First-principles data

1. Fe at the Cu(111)/bcc Ta(110) coincidence interface, one solute atom per 0.78 nm², with Ta strained 3.1% and -2.7% to fit a 14:10 surface-cell match at 10.2° rotation: DFT (r2SCAN) (remark: not checked against measurements; an idealized interface, with no sites tried inside the Ta; the conductor would break within itself first) impurity segregation energy at the cleaved Ta surface with respect to a substitutional site in the Cu bulk (negative values favour segregation) -0.15 eV
2. fluorine at the coincidence interface joining the (111) face of copper to the tantalum-terminated (0001) face of trigonal Ta$_2$N, Γ = 1/0.72 atoms/nm², 13:9 interface supercell, twisted by 13.9°, Ta$_2$N lattice strained -1.2% and -1.2%: DFT (r2SCAN) (remark: not checked against measurements; an idealized interface, with no sites tried inside the Ta2N; the conductor would break within itself first) E$_{seg}$^FS, solute from a bulk substitutional site in Cu to the Ta$_2$N fracture surface (negative = binding) -3.98 eV
3. Mo at the coincidence interface of Cu(111) with β-Si3N4(0001), one solute atom per 0.50 nm², matched at 9:1 surface cells, rotated by 0°, Si3N4 strained by -0.3% and -0.3%: DFT (r2SCAN) (remark: not checked against measurements; an idealized interface, with no sites tried inside the Si3N4; the fracture surfaces are metastable; the conductor would break within itself first; holds only for this coverage, as the guest rebuilds the face; includes a transfer of charge that parted faces wouldn't have) E$_{seg}$^FS, solute from a bulk substitutional site in Cu to the Si$_3$N$_4$ fracture surface (negative = binding) -1.68 eV
4. P at the Σ13 (320) symmetric tilt grain boundary about [001] in fcc Cu, area per solute atom of 0.69 nm²: DFT (r2SCAN) (remark: not checked against measurements) energy change on moving the solute from a substitutional site in bulk Cu to its most stable site on either fracture surface -1.58 eV
5. F at the coincidence interface of Cu(111) with two sheets of graphene, one solute atom per 0.66 nm², matched at 12:13 surface cells, rotated by 16.1°, graphene strained by -1.5% and -1.5%: r2SCAN+rVV10 (remark: not checked against measurements; an idealized interface, with no sites tried inside the graphene) surface segregation energy, substitutional solute in bulk Cu to the Cu fracture surface, negative if bound -2.49 eV
6. Nb at the coincidence interface of Cu(111) with Ti-terminated TiN(111), one solute atom per 0.66 nm², matched at 4:3 surface cells, rotated by 30°, TiN strained by -2.4% and -2.4%: DFT (r2SCAN) (remark: not checked against measurements; an idealized interface, with no sites tried inside the TiN; the conductor would break within itself first) E$_{seg}$^FS, solute from a bulk substitutional site in Cu to the TiN fracture surface (negative = binding) 0.09 eV